intermediate in the aqueous cleavage of the Ge-N bond of Ge(OH)3-NHGe(OH)3 (a cluster model of the oxidised surface of a nitride of Ge) by acid hydrolysis with H3O⁺, 3 further explicit waters, etchant at 1 mol/L, associative path; at this point: adduct
functional: ωB97M-V/SMD//B3LYP-D4
Wiberg bond index (WBI) for the Ge-N bond to the departing group: 0.49
intrinsic atomic orbital partial charge on the central germanium atom: 1.72 e
IAO atomic charge on the departing N atom: -0.89 e

the second intermediate in the aqueous cleavage of the Ge-N bond of Ge(OH)3-NHGe(OH)3 (a cluster model of the oxidised surface of a nitride of Ge) by water, 3 further explicit waters, in pure water, associative path; at this point: adduct
functional: ωB97M-V/SMD//B3LYP-D4
Wiberg bond index (WBI) for the Ge-N bond to the departing group: 0.42
intrinsic atomic orbital partial charge on the central germanium atom: 1.71 e
IAO atomic charge on the departing N atom: -0.88 e

first transition state in the aqueous cleavage of the Ge-N bond of Ge(OH)3-NHGe(OH)3 (a cluster model of the oxidised surface of a nitride of Ge) by HCl, 3 further explicit waters, etchant at 1 mol/L, its parts already together, associative path; at this point: Ge-Cl forms
functional: ωB97M-V/SMD//B3LYP-D4
Wiberg bond index (WBI) for the Ge-N bond to the departing group: 0.62
intrinsic atomic orbital partial charge on the central germanium atom: 1.68 e
IAO atomic charge on the departing N atom: -0.89 e
Ge-Cl WBO (bond being formed): 0.26